Calculated properties

1. a free-standing (111) film of 5 cation layers cut from polar orthorhombic (Pca21) HfO2, polar axis c, bare: one-shot HSE06 on r2SCAN+rVV10 orbitals and geometries (remark: not checked against measurements) energy of the crystal that it was cut from relative to the bulk monoclinic (P21/c) phase 71.9 meV per cation
2. t-ZrO$_{2}$ (110) slab in vacuum (P42/nmc, 6 cation layers), Miller indices referred to a 3.6 × 3.6 × 5.2 Å cell, 1 NH$_{3}$ adsorbed per 26 Å² surface cell on each side: HSE06 on r2SCAN+rVV10 geometries (remark: not checked against measurements) energy of the crystal that it was cut from relative to the bulk monoclinic (P21/c) phase 95.3 meV per cation
3. a free-standing (100) film of 2 cation layers cut from polar orthorhombic (Pca21) Hf0.5Zr0.5O2, polar axis c, Hf and Zr in alternate planes, bare, faces named by its polarization as cut: r2SCAN on r2SCAN+rVV10 geometries (remark: not checked against measurements) energy of the crystal that it was cut from relative to the bulk monoclinic (P21/c) phase 54.6 meV per cation